First-principles data

* (101̄0) surface of AlN with one OH group on each outermost aluminum atom and one hydrogen atom on each outermost nitrogen atom, reaction O-H* + ZnEt2 → O-ZnEt* + C2H6 (first ligand exchange), 0.93 nm² cell: RPBE//r²SCAN+rVV10 (remark: r2SCAN+rVV10 missed its lab check on barriers) activation barrier (from the adsorbed state) 0.60 eV, transition-state energy (relative to the separated reactants) 1.16 eV, reverse barrier (from the adsorbed products) 1.79 eV, overall barrier (largest rise from any state to a later one, desorption included) 1.16 eV
* hexagonal La₂O₃, vacancy–Y defect pair (V_O–Y_La), charge +1, spin 1/2, on the O site with 6 La at a mean 2.73 Å, about Cs symmetry, nucleus: La with 6 O at 2.30 to 2.70 Å, 4.11 Å from the atom with the most spin: HSE06 hybrid DFT (remark: the isotropic part lacks core polarization) principal ¹³⁹La hyperfine value (smallest in size) 102 MHz, principal ¹³⁹La hyperfine value (middle in size) 102 MHz, principal ¹³⁹La hyperfine value (largest in size) 165 MHz